Formula & Space group & Case & Functional & Remark & Mean electron effective mass [electron masses] \\
\hline
Sr$_2$HfTiO$_6$ & P4/mmm, #123 & +0.5% uniaxial deformation along [100] & DFT (r2SCAN) & - & 0.70 \\
InGaAlP3 & Imm2 & -1.5% biaxial strain in the (001) plane & DFT-PBE & - & 0.13 \\
KNbSe$_3$ & R3m, #160 & - & SCAN & - & 0.41 \\
AlGaAsP & Pmm2, #25 & -1.2% biaxial strain parallel to (010) & r2SCAN+rVV10 & - & 0.35 \\
ScCdInO$_4$ & R3m, #160 & -1% biaxial strain parallel to (11-20) & DFT-PBE & - & 0.27 \\
Mg$_2$Zn$_5$S$_6$Se & R3m, #160 & - & DFT (LDA) & - & 0.16 \\
Hf$_2$N$_2$S & P6$_3$/mmc, #194 & - & DFT-PBEsol & - & 0.44 \\
ZrSi$_2$O$_6$ & C222, #21 & at 2 GPa & DFT (LDA) & - & 0.58 \\
ordered Ge$_{1.5}$Sn$_{1.5}$N$_4$ & P-6, #174 & - & DFT-PBEsol & - & 0.16 \\
SrH2 & Pnma & on the lattice of BaH2 & PBEsol+D3(BJ) & - & 0.63 \\
Ga3AlO6 & Cm & -2% uniaxial strain along [010] & DFT-PBEsol & - & 0.28 \\
Ge2HfN4 & Pm & - & DFT-PBEsol & - & 0.29 \\
AlB$_3$N$_2$As$_2$ & Pmm2, #25 & at 4 GPa & PBEsol+SOC & - & 0.42 \\
ordered Ga$_{0.5}$Al$_{0.5}$N & P3m1, #156 & - & DFT-PBEsol & - & 0.23 \\
Sc$_2$InGaO$_6$ & Cm, #8 & uniaxially strained by +1.5% along [010], zero transverse strain & DFT-PBE & - & 0.44 \\
Ta2O5 & Cmmm & - & RPBE & doubtful & 0.40 \\
Ag$_2$TaNbO$_6$ & P4/m, #83 & - & DFT-PBEsol & - & 0.37 \\
Zn4S3Se & Pm & - & DFT (r2SCAN) & - & 0.18 \\
beta-ZnP$_2$O$_6$ & - & uniaxially strained by +2% along [100], zero transverse strain & DFT-PBEsol & - & 0.52 \\
YScAlInN$_4$ & Cm, #8 & - & DFT-PBE & - & 0.43 \\
SnF$_4$ & I4/mmm, #139 & -1.6% biaxial strain parallel to (001) & DFT (LDA) & - & 0.53 \\
monoclinic CsH$_2$PO$_4$ & P2$_1$/m, #11 & - & LAK & - & 0.47 \\
ordered MgS$_{0.5}$Se$_{0.5}$ & P4/mmm, #123 & -0.75% uniaxial deformation along [110] & DFT-PBEsol & - & 0.31 \\
Sn$_2$Ge$_3$SiN$_8$ & Pm, #6 & - & GLLB-SC & - & 0.24 \\
PbZrO$_3$ & Pm-3m, #221 & fixed PbTiO$_3$ cell & DFT (LDA) & - & 0.24 \\
BaSrZr$_2$O$_6$ & Pmm2, #25 & - & DFT (LDA) & - & 0.50 \\
MgCdZn$_2$O$_4$ & R3m, #160 & -0.75% biaxial strain parallel to (0001) & DFT-PBE & - & 0.16 \\
HfSiC$_2$ & Cm, #8 & sheared by +2.25% between the [010] and [100] axes & DFT-PBEsol & doubtful: the k-points may have missed a band edge, or a crossing of bands & 0.55 \\
Y$_2$Ga$_3$Al$_3$N$_8$ & Pm, #6 & fixed In$_2$Ga$_3$Al$_3$N$_8$ cell & DFT-PBE & - & 0.26 \\
ordered W$_{0.5}$Mo$_{0.5}$S$_2$ & P-6m2, #187 & +1.5% biaxial strain parallel to (0001) & optB88-vdW & - & 0.67 \\
GaAl$_2$N$_3$ & Cm, #8 & +1.2% biaxial strain parallel to (001) & DFT-PBE & - & 0.25 \\
trigonal InScF6 & P-3m1, no. 164 & - & DFT-PBEsol & - & 0.60 \\